Within PBE0, Ti4Pb3BaO12 (space group I4mm) is found to have a computed bandgap energy of 4.0 eV.

Within vdW-DF2, the (11-20) surface plane of ordered In0.8Al0.2Sb (space group R3m) (film thickness 9.1 Å) is found to have an ionization potential of 4.7 eV.

Within DFT-PBE, the (100) surface of Si2CN4 (space group Aea2) (11.0 Å film) is found to have an electron affinity χ of 2.7 eV.

Within HSE06@PBE, a nanosheet of Sn2Pb2S3O is found to have an ionization potential of 4.8 eV.

Within DFT-r2SCAN, the (111) surface plane of L12 Ir3Ta (space group Pm-3m) (film thickness 9.1 Å) is found to have a density of states within about 0.2 eV of the Fermi energy of 0.778 states/eV per atom.

A nanosheet of TiZrN2Cl2 (space group Pmm2) (1-layer-thick film) was studied in PBE+D3(BJ), where its average nearest-neighbor distance ⟨d_NN⟩ equals 2.212 Å, its vertical distance between the top and bottom atoms equals 5.467 Å, its unit-cell parameter a equals 3.392 Å and its lattice parameter b equals 4.023 Å.

Within DFT-r2SCAN, the (010) surface of NiSb2 (space group Pnnm) (12.8 Å film) is found to have a density of states within about 0.2 eV of the Fermi energy of 0.514 states/eV per atom.

The (010) surface plane of ordered Ta0.5Nb0.5B (space group Amm2) (film thickness 9.8 Å) was studied in DFT-PBEsol, where its surface energy σ equals 4.3 J/m2.